DFT results

## tetragonal EuBi2O4Br (P4/mmm), (001) plane strained biaxially by +1.2%
GGA-PBE results
magnetic moment: 0.75 μB per atom

## tetragonal Ti2CS2 (I4/mmm), external pressure of 4 GPa
PBE+D3(BJ) results
change in volume: -7.673 %

## cubic HgSe2 (Pa-3)
PBE+D3(BJ) results
volume: 25.8 Å³ per atom

## CuAu-type InGaAs2
DFT-LDA results
bulk modulus: 68 GPa

## rock-salt titanium monocarbide (Fm-3m), external pressure of 5 GPa
GGA-PBE results
calculated band gap: 0.00 eV

## trigonal Si7C (P3m1), -0.8% axial strain in the [11-20] direction
rev-vdW-DF2 results
remark: doubtful: it includes the strain energy of another functional's geometry
energy relative to the unstrained cell: 0.480 meV/atom

## Au3Ag2In2Sn2 (Imm2)
TPSS results
density of states within about 0.2 eV of the Fermi level: 0.352 states/eV per atom

## orthorhombic Fe4Pd (Fmmm)
MACE-MPA-0 (machine-learned potential) results
volume: 12.9 Å³ per atom

## 4H-silicon carbide, +2% axial strain in the [0001] direction
GGA-PBEsol results
hole mass (harmonic mean over directions): 0.683 m_e
lab value: unstrained SiC (4H, P63mc): hole mass = 1 m_e (density-of-states)

## monoclinic TaNbAl6 (C2/m)
r2SCAN meta-GGA results
density of states within about 0.4 eV of the Fermi level: 0.137 states/eV per atom

## tetragonal Zr2Ag (I4/mmm), ε = +2% along [100], all other strain components zero
GGA-PBE results
density of states within about 0.2 eV of the Fermi level: 0.617 states/eV per atom
mean Fermi velocity: 4.005 10⁵ m/s
energy relative to the unstrained cell: 3.771 meV/atom
uniaxial stress, positive in tension: 2.921 GPa

## anatase-type stannic oxide, ε = -3% along [110], all other strain components zero
GW (G₀W₀@PBE) results
calculated smallest direct gap: 3.818 eV
lab value: SnO2 (P42/mnm): band gap = 3.5 eV (n-type electrode)

## tetragonal Rb6PbO5 (I4mm)
MACE-MPA-0 (machine-learned potential) results
shear modulus (Hill average): 16.43 GPa
Young's modulus (Hill average): 42.13 GPa
elastic constant C11: 61.92 GPa
elastic constant C12: 26.79 GPa
elastic constant C13: 19.65 GPa
elastic constant C33: 41.66 GPa

## trigonal NbSiC2 (P3m1)
rSCAN results
density of states within about 0.2 eV of the Fermi level: 0.331 states/eV per atom

## hexagonal WMo3Se8 (P-6m2), shear strain of +1.5% between the [0001] and [11-20] directions
PBE+D3(BJ) results
calculated band gap: 0.75 eV

## TiNbB4 (P6/mmm)
GGA-PBEsol results
bulk modulus: 284 GPa

## monoclinic GeSnO4 (P21/c), +1.6% biaxial (001) strain at constant perpendicular cell length
HSE06@PBE results
calculated band gap: 2.14 eV

## tetragonal Mg2BiNbN4 (I-4m2)
PET-OMat-S (machine-learned potential) results
formation energy: -0.36 eV per atom

## trigonal Mg3Zn2CdTe6 (P31m)
GGA-PBEsol results
remark: without LO-TO splitting
highest zone-center phonon: 257 cm⁻¹

## tetragonal manganese gallium selenide (MnGa2Se4) (I-42m)
GGA-PBEsol results
magnetic moment: 0.00 μB per atom

## monoclinic CoNi3Ge2Si2 (Pm)
GGA-PBEsol results
density of states within about 0.2 eV of the Fermi level: 0.304 states/eV per atom

## tetragonal LiHg6Cd (P4/mmm), at the lattice parameters of LiAu6Cd
GGA-PBE results
calculated band gap: 0.00 eV

## trigonal Sb3Se2S (P-3m1)
DFT-LDA results
remark: doubtful
density of states within about 0.2 eV of the Fermi level: 0.452 states/eV per atom

## LiMg2Pt (Fm-3m), +1% biaxial strain in the (001) plane
GGA-PBEsol results
lowest optical phonon at the zone centre (negative if imaginary): 159.7 cm⁻¹